When a surface W atom (bonded to H, O and 10 W; 1.2 Å below the adsorbate-free surface's top heavy atom; one of 2 alike) beside the adsorbed product of the step H2 → H* + H* (H2 dissociates at a bond to H) on half-monolayer (2×1) phase of O in triply coordinated sites on W(110) (coverage 0.88 per nm²) is calculated with PBEsol ΔSCF on r²SCAN+rVV10 geometries (remark: its lab check passed, but had no case like this; the product may have lower forms), the core-level W 4f7/2 binding energy (from the Fermi level, calibrated to one measured line) is 31.53 eV and the core-level W 4f7/2 binding-energy shift (relative to the substrate's own line) is 0.14 eV.